{"formula": "Rh₄Sc₃YTe₄", "sg": "P4̄3m, no. 215", "xc": "SCAN", "mean electron effective mass [electron masses]": 0.14}
{"formula": "Bi₂Sb₂S₃Te₃", "sg": "Pm, no. 6", "case": "free-standing 2D crystal, 2 layers", "xc": "rVV10", "mean electron effective mass [electron masses]": 0.12}
{"formula": "In₃AlPt₄Ta₄", "sg": "P4̄3m, no. 215", "xc": "r²SCAN+SOC", "mean electron effective mass [electron masses]": 0.29}
{"formula": "SnZrS₃Se", "sg": "Pmn2₁, no. 31", "xc": "r²SCAN+D3(BJ)-ATM", "mean electron effective mass [electron masses]": 0.50}
{"formula": "Nb2Co2GaSb", "sg": "I-42d", "xc": "r2SCAN", "remark": "doubtful", "mean electron effective mass [electron masses]": 0.30}
{"formula": "GaZn₂LiSe₄", "sg": "I4̄2m, no. 121", "xc": "PBEsol", "mean electron effective mass [electron masses]": 0.14}
{"formula": "Pb₄Sr₂I₁₁Br", "sg": "Pm, no. 6", "xc": "rVV10", "mean electron effective mass [electron masses]": 0.34}
{"formula": "Cd₂Pb₂S₃Te", "sg": "Cm, no. 8", "xc": "HSEsol+SOC", "mean electron effective mass [electron masses]": 0.27}